Calculated properties

Formula & System & Method & Remark & Energy change on filling the oxygen vacancy from ½N2 (charge 0 before and -1 after, Fermi level at the conduction band edge, negative if favourable) [eV] & Energy change on filling the oxygen vacancy from ½N2 (charge +2 before and -1 after, Fermi level at the conduction band edge, negative if favourable) [eV] \\
\hline
one N atom replacing one O atom in a-InGaZnO4 & O site, original bond lengths 1.89 Å (Ga), 2.07 Å (Zn), 2.13 Å (In), 2.15 Å (Zn) & DD-PBE0 & a learned potential made the glass; not checked against measurements, and a related check on crystals missed; one site in one model & 0.29 & -0.10 \\